{"formula": "Mn9Fe4Ga11", "sg": "Cmmm", "xc": "r2SCAN meta-GGA", "remark": "the magnetic order is undecided", "magnetic moment [μ_B/atom]": 0.2}
{"formula": "Rh2CrIn", "sg": "Fm-3m", "xc": "r2SCAN meta-GGA", "magnetic moment [μ_B/atom]": 0.0}
{"formula": "Sr3Ga3Ge2NbO14", "sg": "P321", "xc": "r2SCAN meta-GGA", "magnetic moment [μ_B/atom]": 0.0}
{"formula": "Sc4HfN5", "sg": "Immm", "xc": "DFT-LDA", "magnetic moment [μ_B/atom]": 0.0}
{"formula": "Sc5Se2", "sg": "C2/c", "xc": "r²SCAN+rVV10", "magnetic moment [μ_B/atom]": 0.0}
{"formula": "FePt7N16", "sg": "R-3", "xc": "r2SCAN meta-GGA", "magnetic moment [μ_B/atom]": 0.0}
{"formula": "chromium tantalate", "sg": "I4_1md", "xc": "r2SCAN meta-GGA", "remark": "the magnetic order is undecided", "magnetic moment [μ_B/atom]": 0.5}
{"formula": "Sr3Mn2O7", "sg": "I4/mmm", "xc": "r2SCAN meta-GGA", "magnetic moment [μ_B/atom]": 0.0}
{"formula": "L10 PdHg", "xc": "r2SCAN meta-GGA", "magnetic moment [μ_B/atom]": 0.0}
{"formula": "Lu2Cu3Ga5", "sg": "P-4m2", "xc": "r2SCAN meta-GGA", "magnetic moment [μ_B/atom]": 0.0}
{"formula": "BaPdSi", "sg": "P2_13", "xc": "r2SCAN meta-GGA", "magnetic moment [μ_B/atom]": 0.0}
{"formula": "ordered Bi2Te2.5S0.5", "sg": "Cm", "xc": "rev-vdW-DF2", "magnetic moment [μ_B/atom]": 0.0}
{"formula": "Rh3SnBi2", "sg": "Cmcm", "xc": "r2SCAN meta-GGA", "magnetic moment [μ_B/atom]": 0.0}
{"formula": "OsGa15Si8Te8", "sg": "C2", "xc": "r²SCAN+rVV10", "remark": "the magnetic order is undecided", "magnetic moment [μ_B/atom]": 0.0}
{"formula": "Sb2OSe2", "sg": "P4/nmm", "xc": "r²SCAN+rVV10", "magnetic moment [μ_B/atom]": 0.0}
{"formula": "Sc2NiGe", "sg": "P2_1/m", "xc": "r2SCAN meta-GGA", "magnetic moment [μ_B/atom]": 0.0}